Ba$_2$AuGaO$_4$ (P4/mmm); PBE+D4 (remark: doubtful: it includes the strain energy of another functional's geometry); enthalpy of formation -1.7 eV/atom